Calculated properties

r2SCAN+rVV10 run on a free-standing (110) film of 7 cation layers cut from zinc blende (F-43m) GaN, indexed on a 4.5 × 4.5 × 4.5 Å cell, bare (remark: not checked against measurements) finished: magnitude of the lateral cation–anion polar displacement at the film's mid-thickness = 0.029 Å, absolute value of the out-of-plane polar displacement u_OOP (cations relative to anions, slab centre) = 0.000 Å
r2SCAN+rVV10 run on a free-standing (110) film of 6 cation layers cut from tetragonal (P42/nmc) Hf0.5Zr0.5O2, indexed on a 3.6 × 3.6 × 5.2 Å cell, Hf and Zr in alternate planes, with 1 × (O added as a peroxide) on each face per 26 Å² cell (remark: not checked against measurements; it may have no barrier to the lower form; only metastable) finished: magnitude of the lateral cation–anion polar displacement at the film's mid-thickness = 0.044 Å, absolute value of the out-of-plane polar displacement u_OOP (cations relative to anions, slab centre) = 0.002 Å
r2SCAN+rVV10 run on free-standing ZrO₂ slab (parent phase: monoclinic P21/c, orientation: (010), cation layers: 6), biaxial strain ε = -1.5%, bare surfaces (remark: not checked against measurements) finished: magnitude of the lateral cation–anion polar displacement at the film's mid-thickness = 0.027 Å, absolute value of the out-of-plane polar displacement u_OOP (cations relative to anions, slab centre) = 0.000 Å
r2SCAN+rVV10 run on free-standing HfO₂ slab (parent phase: monoclinic P21/c, orientation: (010), cation layers: 6), oxygen replaced with nitrogen on both faces, 1 × (3 out, 2 in) per face per 26 Å² cell (remark: not checked against measurements) finished: magnitude of the lateral cation–anion polar displacement at the film's mid-thickness = 0.041 Å, absolute value of the out-of-plane polar displacement u_OOP (cations relative to anions, slab centre) = 0.000 Å
r2SCAN+rVV10 run on unsupported 3-cation-layer slab model of the brookite TiO₂ (100) surface, Miller indices referred to a 9.2 × 5.4 × 5.1 Å cell, clean surface (remark: not checked against measurements) finished: magnitude of the lateral cation–anion polar displacement at the film's mid-thickness = 0.068 Å, absolute value of the out-of-plane polar displacement u_OOP (cations relative to anions, slab centre) = 0.000 Å
r2SCAN+rVV10 run on unsupported (100) nanosheet of 3 cation layers taken from the θ polymorph of Al₂O₃ (C2/m), Miller indices referred to a 11.8 × 2.9 × 5.6 Å cell, clean surface (remark: not checked against measurements) finished: magnitude of the lateral cation–anion polar displacement at the film's mid-thickness = 0.023 Å, absolute value of the out-of-plane polar displacement u_OOP (cations relative to anions, slab centre) = 0.009 Å